Calculated properties

With r²SCAN, we obtain for ferroelectric lithium metaniobate in R3c, rhombohedral (+2% biaxial strain parallel to (0001)) a min. optical phonon freq. at Γ (imag. as negative) of 145.6 1/cm, a mean high-frequency relative permittivity of 4.859, a directionally averaged long-wavelength refractive index of 2.204 and a linear birefringence (e-ray index minus o-ray index) of -0.088. When unstrained LiNbO3 (R3c) is measured, the electronic permittivity is 4.5 (single crystal, at 1060 nm, square of refractive index at 1.06 um), the refractive index is 2.15 (at 1300 nm) and the size of the birefringence is 0.09 (single crystal, at 589 nm).